First-principles data

LiInI4 (lithium indium iodide) [R-3m, rhombohedral]; optB88-vdW; calculated band gap: 0.00 eV
Pb4SnS5 (lead tin sulfide) [Immm, orthorhombic]; mBJ (remark: doubtful); mean electron effective mass: 0.21 m_e
YSc2In2N5 (yttrium scandium indium nitride) [Immm, orthorhombic], (001)-plane biaxial strain: +0.8%; DFT (PBE); lattice constant a: 3.328 Å; lattice constant b: 4.745 Å; lattice constant c: 16.40 Å; density: 6.136 g/cm³; mean distance to the nearest neighbour: 2.300 Å; shortest distance from N to its first shell of neighbours: 2.241 Å
B6N5As [Amm2, orthorhombic]; PBE+D3(BJ); density: 2.891 g/cm³; mean distance to the nearest neighbour: 1.492 Å; lattice constant a: 6.554 Å; lattice constant b: 2.619 Å; lattice constant c: 14.04 Å; mean distance from the As site to its 3 nearest neighbours: 1.801 Å
GaAl2As3 (gallium aluminum arsenide) [P3m1, trigonal], (0001)-plane biaxial strain: -1.2%; DFT (PBEsol); lattice constant a: 3.974 Å; lattice constant c: 9.908 Å; density: 4.270 g/cm³; mean distance to the nearest neighbour: 2.444 Å; shortest distance from Al to its first shell of neighbours: 2.441 Å; longest distance from Al to its first shell of neighbours: 2.462 Å
ZrGeO4 [P-4m2]; MACE-MPA-0+D3(BJ) (machine-learned potential); formation energy: -2.50 eV/atom
GeTe, nanosheet; DFT-LDA; electron affinity: 3.67 eV
InBN2 [R3m, rhombohedral]; DFT (PBE) (remark: doubtful); static dielectric constant: 76.1